First-principles data

Compound	Symmetry	Case	Functional	Remark	Result	observed
Pd4 Sc2 Y1 Zn1(11-20) surface	R-3m	11.4 Å thick	r2SCAN meta-GGA	-	DOS within ~0.2 eV of EF 0.654 states/eV per atom	-
S5 Se3 V1 W3	Pm	neutral antisite W on the Se sublattice (W_Se) (site 3 of 3), 24-atom supercell, elemental reference states	r2SCAN+rVV10	-	energy of formation 4.3 eV	-
La2Pd4Zn3In	P-4m2	neutral La vacancy, 30-atom cell, from the pure elements	vdW-DF	doubtful: it includes the strain energy of another functional's geometry	energy of formation 3.2 eV	-
I6 Ru1 Zr1	P31m	Sc on the Zr site (Sc_Zr), substitution level 1/6	r2SCAN+D3(BJ)	-	substitution energy E_sub -0.1 eV	-
In1 Pd1 Pt1 Y1	P63mc	-	optB88-vdW	-	DOS within ~0.4 eV of EF 0.530 states/eV per atom	-
Al5 Cu3 Ru2	C2/m	-	r2SCAN meta-GGA	-	V/N 14 A^3/atom	-
PtNi2Cu5	Pbam	Co substituting for Ni, 1 in 8	r2SCAN meta-GGA	-	substitution energy E_sub 0.2 eV	-
Bi1 Sb1 Sc8 Se6	Cmmm	-	DFT (PBEsol)	-	B0 82 GPa	-
Hf1 S2 Se2 Ta1	P3m1	-	r2SCAN+D3(BJ)	-	DOS within ~0.4 eV of EF 0.337 states/eV per atom	-
Na1 P1 Se3	C2/m	-	HSEsol	-	calculated band-gap energy 2.1 eV	-
Cd1 Mg3 O8 Zn4	P3m1	neutral vacant Zn site (Va_Zn) (site 1 of 4), simulation box of 48 atoms	DD-RSH-CAM	doubtful	M_tot per cell 2 Bohr magnetons	-
Ca1 Ni1 Sb2(1 0 0) surface	P4/nmm	6.5 Å thick	mBEEF	doubtful: it includes the strain energy of another functional's geometry	specific surface energy 0.8 J/m²	-
Bi1 La1 O4	C2/c	-	DFT-LDA	doubtful: it includes the strain energy of another functional's geometry	formation energy per atom -2.1 eV/atom	-
C2 Cr3	R-3c	-	DFT (PBEsol)	-	unit-cell parameter a 4.831 Å; unit-cell parameter c 13.59 Å; D_calc 6.528 g/cc; mean nearest-neighbour distance 1.928 Å; minimum interatomic distance 1.928 Å	C2 Cr3 (Pnma): density 6.7 g/cm³ (298 K)
Pd3AgTe	P21/m	(010) surface, 9.4 Å film	WC	-	work function 4.6 eV	-
Pb1 Sn1 Te2	Amm2	isolated sheet, N = 2 layers	r2SCAN+rVV10	-	cleaving energy 0.5 J/m²	-
TaZn8	I4/mmm	-	PET-OMat-S (machine-learned potential)	-	formation energy per atom 0.0 eV/atom	-
Nb1 Ta1 V1 W1(1 1 0) surface	F-43m	11.2 Å thick	HSE06 hybrid DFT	doubtful: it includes the strain energy of another functional's geometry	specific surface energy 2.8 J/m²	-
Ag1 I6 Na2 Y1	R3	neutral vacant I site (Va_I) (4-fold site), 30-atom supercell, elemental reference states	SevenNet-l3i5 (machine-learned potential)	-	energy of formation 2.1 eV	-
As1 S1 Th1(1 0 0) surface	P4/nmm	9.9 Å thick	r2SCAN meta-GGA	-	calculated band-gap energy 0.0 eV	-
Nb3 S10 V1	Pm	-	B1WC	-	calculated band-gap energy 1.5 eV	-
AgHg2AlS4	I-42m	(100) surface, 8.6 Å film	DFT (PBEsol)	-	electron affinity (EA) 4.7 eV	-
Ag1 Br1 O2 Sr2(11-20) surface	R-3m	8.0 Å thick	HSE12s	-	IP 5.0 eV	-
Hf1 In3 Sc2(1 0 1) surface	P4/mmm	6.1 Å thick	rev-vdW-DF2	-	DOS within ~0.2 eV of EF 0.979 states/eV per atom	-